Simulation summary

rhombohedral CaMg3(CO3)4 (R32), neutral O vacancy (VO), 18f position, fractional coordinates 0.01, 0.21, 0.18, oxygen-rich environment by r²SCAN -> E_f 5.04 eV
monoclinic PSe (P2_1/c), (10-1) surface, top layer Se, then P by r2SCAN+rVV10 -> half the trace of the surface stress tensor (tensile positive) 0.1 N/m
orthorhombic SrAl2Se4 (Cccm), La replacing Sr (LaSr), under the most favorable growth conditions for the defect by r2SCAN+rVV10 with HSE06 band edges (remark: further charges may be stable) -> E_f(q = +1, E_F = E_VBM) -2.08 eV
triclinic ScPSe2S2 (P-1) by r2SCAN+rVV10 -> bulk layer spacing d 6.68 angstrom, minimum interlayer atom–atom distance 3.58 angstrom
orthorhombic Na2LuMoO4(PO4) (Ibca), Mg replacing Lu (MgLu) by r2SCAN with HSE06 band edges (remark: further charges may be stable) -> (-/0) level relative to the valence band maximum 2.05 eV, (-/0) level's depth below the conduction band minimum 3.67 eV
orthorhombic MgB12C2 (Imma), (011) surface, top layer 2 B, then Mg by r²SCAN -> calculated E_gap at the surface 0.00 eV
defect chalcopyrite ZnGa2S4 (I-4), Zn vacancy (VZn) by r2SCAN with HSE06 band edges (remark: further charges may be stable) -> ZPL position for electron capture by a center of charge -1 2.12 eV, lattice reorganization energy λ (e⁻ capture, initial q = -1) 0.31 eV, average vibrational quantum for electron capture by a centre of charge -1 35 meV, lower bound on the HR factor for electron capture at charge -1 8.9, classical ΔE_b for nonradiative electron capture at charge -1 2.59 eV, luminescence band maximum for radiative capture of an electron by the defect with charge -1 1.80 eV
perovskite MnVO3 (Pnma) by r²SCAN -> volume per atom 9.8 A^3/atom
hexagonal BaIn2P2 (P6_3/mmc), (10-10) surface, top layer In (out of InP), then P (out of InP) and Ba by r2SCAN+rVV10 -> work function 3.05 eV
BaMg(CO3)2 (R-3m), (0001) surface, ending in half a plane of Ba over CO3, from the bulk band edges by HSE -> electron affinity (EA) -1.47 eV
Cu5V2O10 (P21/c), (001) surface, ending in Cu over 2 O, CuO and CuVO, from the bulk band edges by HSE -> ionization energy 7.37 eV
InGaZnO4 (P2/m), W on In's site next to a vacancy of Ga, an ordered alloy by HSE (remark: W_In–v_Ga can rearrange into a lower defect; W_In(+3) may not be converged; the host may rearrange around v_Ga(0); v_Ga can rearrange into a lower defect) -> pair binding energy for p-type limit, E_F = E_v (isolated defects minus complex) -0.25 eV
orthorhombic Hf3SiN (Cmcm), (130) surface, top layer Si, then Hf by r²SCAN -> work function 3.91 eV
rhombohedral SmCuO2 (R-3m), (01-15) surface, top layer a half layer of Cu, then SmO2, from the bulk band edges by HSE (remark: 4f levels left out) -> ionization energy 5.14 eV
tetragonal Pd8Ge (I4/mmm), (110) surface, top layer 3 Pd, then 3 Pd by r²SCAN -> work function 5.10 eV
La2ZnPtO6 (P21/c), Pt on La's site by r2SCAN with HSE06 band edges (remark: further charges may be stable) -> luminescence band width at 300 K for capture of an electron by the defect with charge +1 0.62 eV